Calculated properties

r2SCAN+U run on CaFeSi2O6 (space group P-1) finished: enthalpy of formation = -2.92 eV atom⁻¹ [experiment: CaFeSi2O6 (hedenbergite, C2/c): formation enthalpy = -678.9 kcal/mol, or -2.944 eV/atom]
r2SCAN run on intermetallic Ca6CuGa5 (space group Cmmm) finished: enthalpy of formation = -0.40 eV atom⁻¹
r2SCAN+rVV10 run on intermetallic Ba2IrGa (space group R3m) finished: enthalpy of formation = -0.43 eV atom⁻¹
r2SCAN run on zirconium zinc boride Zr6Zn23B (space group Fm-3m) finished: enthalpy of formation = -0.35 eV atom⁻¹